crystal; symmetry; method; remark; ΔH_f [eV/atom]
Mg2FePtO6; R-3; r2SCAN; -; -1.75
monoclinic iron(III) sulfide; P21/m, #11; BLYP; doubtful: it includes the strain energy of another functional's geometry; -0.30
Ba4Mg8SnBiAs6; I-42m; PBEsol; -; -0.64
monoclinic Al4AsGaN2P4; Cm, #8; LDA; doubtful: it includes the strain energy of another functional's geometry; -0.54